Within r²SCAN+rVV10, orthorhombic Sr2MgSbAs (Cmc2_1) (remark: doubtful: it includes the strain energy of another functional's geometry) is found to have an enthalpy of mixing ΔH_mix from the Cmc21 end members Sr2MgSb2 and Sr2MgAs2 of -1.704 meV/atom.